Computed values

non-crystalline Ti35Si22N43, non-spin-polarized DFT, bonding tolerance of 0.45 Å on the covalent radii sum | DFT-r2SCAN (remark: a learned potential made the glass) | mean number of Si nearest neighbours per Ti atom: 2.64 | mean number of Ti nearest neighbors per Ti atom: 6.72
the gas-phase ion-pair formation e⁻ + GaMe(NHMe) → GaMe⁺ + NHMe⁻ + e⁻ | CCSD(T)//ωB97X-D3(BJ) (remark: not checked against measurements) | thermochemical onset at 0 K: 9.29 eV
anatase TiO2 with 4 Al for Ti and 2 O vacancies in 12 formula units, one quasi-random cell, stress-free, space group P1, the ideal anatase cell's axes a ≤ b, single domain at 0 K and fixed strain | DFT (LDA) (remark: the same calculation in r2SCAN+rVV10 missed its lab check) | lowest eigenvalue of ε(0): 12.4 | intermediate principal static dielectric constant: 14.2 | highest principal value of the static permittivity tensor: 17.5
copper (111) surface, bare before adsorption, with 6.1 × 10¹⁴ O atoms/cm² adsorbed, reaction O(g) → O(surface), 0.66 nm² surface cell | RPBE//r2SCAN+rVV10 (remark: r2SCAN+rVV10 missed its lab check) | average ΔE of reaction over the coverage range from zero to the present coverage: -3.97 eV